Computed values

When neutral Au on the Zr site (Au<sub>Zr</sub>) in GaAuZr<sub>4</sub> [P4/mcc] (24-site supercell, all Δμ = 0 relative to the elemental phases) is calculated with PET-OMat-S (machine-learned potential), the defect formation energy is 0.07 eV.
We ran PBEsol on a neutral N vacancy in Ba3RuN3 [P63/m] (28-atom cell, from the pure elements) and found that its defect formation energy is 1.66 eV.
When neutral Ta on the Na site (Ta<sub>Na</sub>) in TaSr<sub>3</sub>NaO<sub>6</sub> [R-3c] (44-site supercell, all Δμ = 0 relative to the elemental phases) is calculated with PBEsol, the defect formation energy is 3.31 eV.
We ran r2SCAN on neutral Ni on the Nb site (Ni<sub>Nb</sub>) in NiNb<sub>2</sub>Si<sub>2</sub> [Immm] (35-site supercell, all Δμ = 0 relative to the elemental phases) and found that its defect formation energy is 2.52 eV.
When a neutral O vacancy (V<sub>O</sub>) (next to 1 Ge, 1 Hf and 1 Sn) in Sn<sub>2</sub>HfGeO<sub>8</sub> [Immm] (24-site supercell, all Δμ = 0 relative to the elemental phases) is calculated with SCAN (remark: doubtful: it includes the strain energy of another functional's geometry), the defect formation energy is 4.51 eV.
We ran r2SCAN on neutral Ti on the vanadium site (Ti<sub>V</sub>) (site 2 of 2) in MoV<sub>2</sub>TiN<sub>4</sub> [P3m1] (32-site supercell, all Δμ = 0 relative to the elemental phases) and found that its defect formation energy is -0.83 eV.
We ran r2SCAN on a neutral Zn vacancy (V<sub>Zn</sub>) in WZnF<sub>6</sub> [R-3] (32-site supercell, all Δμ = 0 relative to the elemental phases) (remark: doubtful) and found that its defect formation energy is -1.64 eV.
We ran r2SCAN on neutral In on the Sb site (In<sub>Sb</sub>) (site 6 of 6) in Al<sub>4</sub>GaInSb<sub>6</sub> [Pm] (48-site supercell, all Δμ = 0 relative to the elemental phases) (remark: doubtful) and found that its defect formation energy is 1.74 eV.
We ran MS1 on the neutral Y self-interstitial (Y<sub>i</sub>) in Sc<sub>2</sub>YCaSe<sub>4</sub> [P2/m] (32-site supercell, all Δμ = 0 relative to the elemental phases) (remark: doubtful: it includes the strain energy of another functional's geometry) and found that its defect formation energy is 4.38 eV.
We ran PBEsol on a neutral Sb vacancy (V<sub>Sb</sub>) in mercury pyroantimonate pyrochlore (44-site supercell, all Δμ = 0 relative to the elemental phases) (remark: doubtful: a missing or small moment may come from starting with too little spin, or none) and found that its defect formation energy is 11.94 eV.
When a neutral W vacancy (V<sub>W</sub>) in CrWB [Pnma] (24-site supercell, all Δμ = 0 relative to the elemental phases) is calculated with r2SCAN, the defect formation energy is 3.24 eV.
We ran r2SCAN+D4 on a neutral Te vacancy in SrTe2 [I4/mcm] (48-atom cell, Te-rich) and found that its defect formation energy is 1.06 eV.